DFT results

We ran AM05 on O$_{i}^{×}$ in In$_3$Al$_3$As$_4$Sb$_2$ [Cm, No. 8] (vs. pure elements, 36 atoms/cell) (remark: doubtful: it includes the strain energy of another functional's geometry) and found that its formation energy E$_f$ is -1.77 eV.
We ran r²SCAN on Va$_{Ti}^{×}$ (next to 4 Ge, 6 Si and 4 Ta) in Ti$_2$Ta$_2$Ge$_3$Si$_5$ [C2, No. 5] (vs. pure elements, 24 atoms/cell) and found that its formation energy E$_f$ is 3.55 eV.